Computed values

Cr$_{2}$N (No. 141)
functional: r²SCAN+rVV10
density of electronic states g(E) within roughly 0.2 eV on either side of the Fermi level: 0.964 states/eV per atom

Ti$_{4}$PbC$_{3}$ (No. 194)
functional: PET-OMAD-S (machine-learned potential)
K$_{0}$: 160 GPa